DFT results

* tetragonal nickel rhodium germanide (Ni2RhGe) [P4/mmm]: r2SCAN Ni–Ni nearest-neighbor distance 2.55 angstrom, Rh–Ge nearest-neighbor distance 2.55 angstrom
* triclinic CsHS2O7 [P-1]: r2SCAN bulk modulus 12 GPa
* cubic FeCoRuAl intermetallic [F-43m]: r²SCAN+SOC mL(Fe) with spins along the a direction 0.047 Bohr magnetons, mL(Co) with spins along the a direction 0.054 Bohr magnetons, mL(Ru) with spins along the a direction -0.004 Bohr magnetons
* monoclinic VOF3 [Cm]: r²SCAN+rVV10 electron effective mass parallel to the layers 31 m_e, electron DOS effective mass 18 m_e, effective density of states for electrons at room temperature 1.9e+21 cm^-3, energy of the next conduction band above the lowest one 0.05 eV, hole eff. mass 6.1 m_e, in-plane hole effective mass 5.8 m_e
* tetragonal Y3HfGa12 intermetallic [P4/mmm]: r2SCAN ρλ figure of merit along the worst transport axis 16.7 ×10⁻¹⁶ Ω m²
* monoclinic CaLa6Mg intermetallic [C2/m]: r2SCAN formation enthalpy 0.03 eV atom⁻¹
* tetragonal strontium calcium technetium oxide (SrCaTc2O8) [I-4]: r2SCAN magnetic moment per atom 0.00 μ_B/atom
* Sc7Pt3 [P63mc]: r2SCAN calculated band gap 0.00 eV
* Mg8ZnIn2 [Immm]: r2SCAN mean atomic volume 21.9 Å³ per atom
* hexagonal scandium chromium boride (ScCr2B6) [P6/mmm]: r2SCAN B–B nearest-neighbor distance 1.68 angstrom, Cr–B nearest-neighbor distance 2.36 angstrom, Sc–B nearest-neighbor distance 2.39 angstrom
* Ag2OF3 [P-1]: r²SCAN+rVV10 average Ag Bader charge 1.05 e, average O Bader charge -0.09 e, average F Bader charge -0.67 e
* Y3ZrIr4 [P4/mmm]: r2SCAN R(450 nm) 36 %, R(550 nm) 45 %, R(633 nm) 59 %, R(650 nm) 60 %
* tetragonal LaAu8Zn4 intermetallic [I4/mmm]: r2SCAN magnitude of CQ(Zn) 6.53 MHz, highest NQR transition frequency for Zn 1.75 MHz
* orthorhombic La5Co2Zn2 intermetallic [Cmce]: r2SCAN mean ε2 over 800–2500 nm (interband only, no Drude term) 50
* monoclinic rubidium palladium fluoride (RbPdF4) [C2/c]: r2SCAN average electron effective mass 2.40 m_e
* cubic rubidium sodium calcium bromide (RbNa3Ca4Br12) [Im-3]: r²SCAN+rVV10 formation enthalpy -2.10 eV atom⁻¹
* orthorhombic Ca2GeTe4 [Pnma]: r²SCAN+rVV10 Ge–Te nearest-neighbor distance 2.57 angstrom, Ca–Te nearest-neighbor distance 3.11 angstrom
* orthorhombic strontium iridium silicide (SrIr3Si2) [Imma]: r2SCAN electronic DOS at the Fermi energy 0.29 per eV per atom
* monoclinic CuB2F8 [C2/m]: HSE06 calculated smallest direct band-gap energy Eg,dir 4.94 eV
* L21 GaMnIr2: r2SCAN interband contribution to ε2 at 0.5 eV 25, interband contribution to ε2 at 0.75 eV 23, interband contribution to ε2 at 1 eV 19, interband contribution to ε2 at 1.25 eV 19, interband contribution to ε2 at 1.5 eV 16, interband contribution to ε2 at 2 eV 20
* C19H15OP [P-1]: r²SCAN+rVV10 oxygen 2p occupation number per atom 4.6, centre of gravity of the occupied O 2p states with respect to the top of the valence band -3.95 eV
* hexagonal chromium niobium sulfide (CrNb4S8) [P63/mmc]: r2SCAN rigidity modulus 66.2 GPa, Young's modulus (Y) 157 GPa, Poisson's ratio ν 0.19, calculated density 4.83 g/cm3, modulus of hydrostatic compression 80.0 GPa, Ranganathan–Ostoja-Starzewski anisotropy index 0.27
* hexagonal zirconium zinc aluminum germanide (Zr3ZnAl3Ge2) [P-62m]: r2SCAN optical dielectric constant (real part, 633 nm) 12, imaginary dielectric function ε2(633 nm) 23
* orthorhombic cerium americium zirconium oxide (CeAmZr2O7) [Imma]: r²SCAN+U mean Bader atomic volume of cerium 17.4 Å³, mean Bader atomic volume of americium 17.7 Å³, mean Bader atomic volume of zirconium 10.1 Å³, mean Bader atomic volume of oxygen 14.0 Å³